Compound & Case & Functional & Remark & Energy referenced to oxygen adsorbed on the surface [eV] \\
\hline
oxygen interstitial in the subsurface region of Pd(111) & 10.1 O/nm² adlayer (6 per cell), weakest-bound atom placed in its most stable position 2.15 to 4.3 Å beneath the surface, all others adsorbed & r2SCAN+rVV10 on rescaled rev-vdW-DF2 geometries & the same calculation in rev-vdW-DF2 missed its lab check on pure metals & 0.64 \\
oxygen interstitial in the subsurface region of W(110) & 6 O* per cell, areal density 10.5 nm⁻², weakest-binding one moved to its minimum-energy site in the first 2.15 Å under the surface, other O* staying adsorbed & r2SCAN+rVV10 on rescaled rev-vdW-DF2 geometries & the same calculation in rev-vdW-DF2 missed its lab check on pure metals & 3.90 \\